methylated amorphous SiO₂ as a model for SiOCH, with 2.8 Si–CH₃ nm⁻² and 1.4 OH nm⁻², reaction butanal → C4H8O(CH3)* (in which the surface's Si-C bond parts, with what it took from the surface in brackets), cell footprint 1.45 nm², gas pressure set to 10 Pa
functional: transition-state theory on rev-vdW-DF2//r²SCAN+rVV10
remark: this method missed its lab check on sticking probabilities; one patch of a glass that a learned potential made; the slab may have a lower form; with estimated vibrations
log10 of the rate constant of the reaction from the adsorbed state in s⁻¹ (250 °C): -13.5